r2SCAN on rescaled PBEsol geometries run on Co (space group P6₃/mmc, No. 194), suspended 0.61 nm diameter [21̄1̄0]-oriented nanowire, 7 atoms in one repeat length finished: max. site magnetic moment = 2.06 Bohr magnetons, algebraically smallest magnetic moment on any atom (largest moment defined as positive) = 1.90 Bohr magnetons, net magnetic moment per 7-atom cell (sum of atomic moments) = 13.87 Bohr magnetons
PBEsol on rescaled r2SCAN geometries run on CoSi (space group P2₁3, No. 198), freestanding 0.44-nm-thick (100)-oriented thin film, thickness 8 atomic layers, two mixed Co/Si surfaces, each cut 0.87 Å above the underlying Co/Si layer (remark: the relaxation wasn't fully converged; functionals differ widely on its moments) finished: max. site magnetic moment = 0.00 Bohr magnetons